Calculated properties

Crystal & Space group & System & lab value & Functional & Remark & Result \\
\hline
hexagonal HfZrAl & P6₃/mmc & - & - & PET-OMat-S (machine-learned potential) & - & bulk modulus 100 GPa \\
tetragonal LiLa₂CuO₂S₂ & P-4m2 & -0.8% biaxial strain parallel to (100) & - & r2SCAN & - & calculated smallest valence-to-conduction band gap at the same k-point 2.396 eV \\
orthorhombic SnPb₃C₂Ge₂ & Pmm2 & +0.8% biaxial strain parallel to (001) & - & rMS-RPBEl & - & density of states within about 0.2 eV of the Fermi energy 0.273 states/eV per atom \\
CuAu-I ordered In₀.₅Ga₀.₅As & P-4m2 & [001] axis strained uniaxially by +3% & unstrained In0.5Ga0.5As (alloy, F-43m): thermal conductivity 0.05 W/(cm K) (polycrystal, lattice part, minimum of the alloy series) & r2SCAN & - & isotropic average of the lattice thermal conductivity tensor at 300 K 20.53 W/m-K; lattice contribution to the thermal conductivity normal to the c axis at 300 K 21.01 W/m-K; lattice contribution to the c-axis thermal conductivity at 300 K 19.57 W/m-K; isotopically pure lattice thermal conductivity κ_pure at 300 K, averaged over x, y and z 20.65 W/m-K \\
tetragonal Ga₃Al₂N₂As₃ & I-4m2 & lattice parameters set to Ga₃Al₂N₂P₃ values & - & HSEsol & - & calculated Eg 0.0 eV \\
wurtzite AlSb & P6₃mc & - & AlSb (F-43m): formation enthalpy -50.4 kJ/mol (298 K) & TM & - & E_form 0.0 eV/atom \\
Mg2Be3S4Se & Imm2 & - & - & r2SCAN & - & reciprocal of the direction-averaged inverse hole effective mass 0.777 mₑ \\
NiAs-type ScTe & P63/mmc & +1% biaxial strain in the (11-20) plane & - & OFR2 & - & density of states within about 0.2 eV of the Fermi energy 0.797 states/eV per atom; average electron speed at the Fermi level 3.036 10⁵ m/s; elastic strain energy 1.887 meV per atom; mean biaxial stress (tension positive) 1.224 GPa \\
hexagonal CaAuB & P-6m2 & - & - & PBEsol & without LO-TO splitting & maximum zone-center phonon frequency (no LO-TO splitting) 406 cm^-1 \\
orthorhombic CaAu & Cmcm & - & - & SevenNet-l3i5 (machine-learned potential) & - & lowest zone-center optical phonon frequency (negative if imaginary) 53.40 cm^-1 \\
hexagonal La₂O₃ & - & [11-20] axis strained uniaxially by -3% & unstrained La2O3 (P-3m1): static permittivity 30 (approximate value) & PBEsol & - & static dielectric constant 26 \\
BaTiNb2O8 & P-3m1 & -1.5% uniaxial strain along [11-20] & - & r2SCAN & - & elastic strain energy 1.049 meV per atom; applied uniaxial stress (σ > 0 for tension) -1.307 GPa \\